Computed values

formula & system & functional & remark & segregation energy from the same defect in bulk MoSi2 (negative if bound) [eV] \\
\hline
diffusion of the pair of substitutional Mn and a vacancy on Si sites along the coincidence interface of tetragonal MoSi2(110) with Ti-terminated TiN(111) & 4:9 coincidence cell, rotation angle 0.1°, TiN strained by 0.9% and 0.6% & RPBE & the same calculation in r2SCAN missed its lab check; an idealized interface & -1.29 \\
diffusion of the pair of substitutional Cl and a vacancy on Si sites along the coincidence interface of tetragonal MoSi2(110) with Si-terminated 3C-SiC(111) & 4:9 coincidence cell, rotation angle 0.1°, SiC strained by -2% and -2.3% & RPBE & the same calculation in r2SCAN missed its lab check; an idealized interface & -2.91 \\
diffusion of the pair of substitutional As and a vacancy on Si sites along the (112)[1-10] symmetric tilt grain boundary in C11b MoSi2 & - & r2SCAN & not checked against measurements & -1.89 \\
diffusion of the Si self-interstitial along the coincidence interface of tetragonal MoSi2(110) with bcc Ta(110) & 3:7 surface unit cells, twist angle 24.7°, in-plane strain in Ta of 1.4% and -3.1% & RPBE & the same calculation in r2SCAN missed its lab check; an idealized interface & -2.97 \\